Simulation summary

| Compound | Case | Functional | Remark | ΔE_seg for the most stable segregation site, bulk W substitutional reference (negative = attractive) [eV] |
|---|---|---|---|---|
| F at the (530)[001] Σ17 symmetric tilt GB in bcc W | one solute atom per 0.88 nm² | PBEsol | the same calculation in r2SCAN missed its lab check | -2.83 |